Computed values

## nitrogen–thallium neutral-atom pair in isolation, lowest-energy state found, with respect to the isolated atoms
scalar-relativistic MP2 results
remark: not checked against measurements; lacks spin-orbit coupling, which matters here
pair potential V(r) at r = 1.4 Å: 7.277 eV
pair potential V(r) at r = 1.5 Å: 3.624 eV
pair potential V(r) at r = 1.6 Å: 1.615 eV
pair potential V(r) at r = 1.8 Å: -0.042 eV
pair potential V(r) at r = 2 Å: -0.943 eV

## phosphorus–gold neutral-atom pair in isolation, lowest-energy state found, with respect to the isolated atoms
scalar-relativistic CCSD(T) results
remark: not checked against measurements
pair potential V(r) at r = 1.8 Å: 0.082 eV
pair potential V(r) at r = 2 Å: -1.859 eV

## argon–molybdenum neutral-atom pair in isolation, lowest-energy state found, with respect to the isolated atoms
scalar-relativistic PBE0 results
remark: not checked against measurements
pair potential V(r) at r = 3.25 Å: 0.081 eV
pair potential V(r) at r = 3.5 Å: 0.040 eV

## nickel–krypton neutral-atom pair in isolation, lowest-energy state found, with respect to the isolated atoms
scalar-relativistic Hartree-Fock results
remark: not checked against measurements
pair potential V(r) at r = 0.25 Å: 10287.3 eV
pair potential V(r) at r = 0.3 Å: 6803.3 eV
pair potential V(r) at r = 0.35 Å: 4490.8 eV
pair potential V(r) at r = 0.4 Å: 3089.5 eV
pair potential V(r) at r = 0.45 Å: 2217.5 eV
pair potential V(r) at r = 0.5 Å: 1627.4 eV

## krypton–platinum neutral-atom pair in isolation, lowest-energy state found, with respect to the isolated atoms
scalar-relativistic r²SCAN results
remark: not checked against measurements
pair potential V(r) at r = 0.8 Å: 606.8 eV
pair potential V(r) at r = 0.9 Å: 372.1 eV
pair potential V(r) at r = 1 Å: 229.8 eV

## sodium–chlorine neutral-atom pair in isolation, lowest-energy state found, with respect to the isolated atoms
scalar-relativistic MP2 results
remark: not checked against measurements
pair potential V(r) at r = 1.5 Å: 5.249 eV
pair potential V(r) at r = 1.6 Å: 2.037 eV
pair potential V(r) at r = 1.8 Å: -1.787 eV
pair potential V(r) at r = 2 Å: -3.488 eV

## aluminum–technetium neutral-atom pair in isolation, lowest-energy state found, with respect to the isolated atoms
scalar-relativistic Hartree-Fock results
remark: not checked against measurements
pair potential V(r) at r = 1.8 Å: 3.755 eV
pair potential V(r) at r = 2 Å: 1.494 eV
pair potential V(r) at r = 2.2 Å: 0.477 eV

## an isolated pair of neutral Os and Pb atoms, lowest electronic state found, relative to the separate atoms
scalar-relativistic r²SCAN results
remark: not checked against measurements; lacks spin-orbit coupling, which matters here
pair potential V(r) at r = 1.2 Å: 150.7 eV
pair potential V(r) at r = 1.3 Å: 97.98 eV
pair potential V(r) at r = 1.4 Å: 63.67 eV
pair potential V(r) at r = 1.5 Å: 41.31 eV
pair potential V(r) at r = 1.6 Å: 26.59 eV
pair potential V(r) at r = 1.8 Å: 9.251 eV

## argon–potassium neutral-atom pair in isolation, lowest-energy state found, with respect to the isolated atoms
scalar-relativistic PBE0 results
remark: not checked against measurements
pair potential V(r) at r = 1 Å: 95.50 eV
pair potential V(r) at r = 1.1 Å: 67.00 eV
pair potential V(r) at r = 1.2 Å: 49.19 eV
pair potential V(r) at r = 1.3 Å: 36.99 eV
pair potential V(r) at r = 1.4 Å: 27.23 eV
pair potential V(r) at r = 1.5 Å: 19.99 eV

## arsenic–mercury neutral-atom pair in isolation, lowest-energy state found, with respect to the isolated atoms
scalar-relativistic r²SCAN results
remark: not checked against measurements
pair potential V(r) at r = 2.4 Å: 0.123 eV
pair potential V(r) at r = 2.6 Å: -0.119 eV
pair potential V(r) at r = 2.8 Å: -0.168 eV

## sulfur–rhodium neutral-atom pair in isolation, lowest-energy state found, with respect to the isolated atoms
scalar-relativistic ωB97M-V results
remark: not checked against measurements
pair potential V(r) at r = 0.6 Å: 752.0 eV
pair potential V(r) at r = 0.7 Å: 456.1 eV
pair potential V(r) at r = 0.8 Å: 280.2 eV
pair potential V(r) at r = 0.9 Å: 167.4 eV
pair potential V(r) at r = 1 Å: 99.69 eV
pair potential V(r) at r = 1.1 Å: 59.47 eV

## beryllium–argon neutral-atom pair in isolation, lowest-energy state found, with respect to the isolated atoms
scalar-relativistic CCSD(T) results
remark: not checked against measurements
pair potential V(r) at r = 2.2 Å: 0.881 eV
pair potential V(r) at r = 2.4 Å: 0.579 eV
pair potential V(r) at r = 2.6 Å: 0.364 eV
pair potential V(r) at r = 2.8 Å: 0.216 eV
pair potential V(r) at r = 3 Å: 0.120 eV
pair potential V(r) at r = 3.25 Å: 0.049 eV